DFT results

We ran SG4 on Sr3PBr3 (Pm-3m) and found that its hole effective mass (harmonic mean over directions) is 0.380 m0, its shear modulus (VRH average) is 20.80 GPa, its Young's modulus (Voigt–Reuss–Hill average) is 51.70 GPa, its second-order elastic constant C11 is 82.84 GPa and its second-order elastic constant C12 is 8.84 GPa.
When MgZr3Ti2 (P4/mmm) is calculated with PBEsol, the D(E) averaged from about 0.2 eV below to about 0.2 eV above EF is 1.099 states/eV per atom, the shear modulus (VRH average) is 40.20 GPa, the Young's modulus (Voigt–Reuss–Hill average) is 103.8 GPa, the second-order elastic constant C11 is 151.6 GPa, the second-order elastic constant C12 is 37.85 GPa and the second-order elastic constant C13 is 59.70 GPa.
We ran PBEsol+SOC on HfCo2Al (I4/mmm) and found that its D(E) averaged from about 0.4 eV below to about 0.4 eV above EF is 0.570 states/eV per atom, its largest local spin magnetic moment μ_spin is 0.553 Bohr magnetons and its maximum on-site orbital magnetic moment (absolute value) is 0.024 Bohr magnetons.
When MgAgCl3 (R-3) is calculated with r²SCAN, the calculated E_gap is 3.62 eV.